DFT results

| compound | system | functional | closest Ti-Cu approach [Å] | Q_Bader of solute Ti [e] | expansion normal to the boundary relative to the clean boundary [Å] |
|---|---|---|---|---|---|
| Ti in the core of the Σ13 (510)[001] STGB in FCC Cu | substituting for Cu, 1.02 solute atoms per nm² | DFT (r2SCAN) | 2.66 | 1.43 | 0.01 |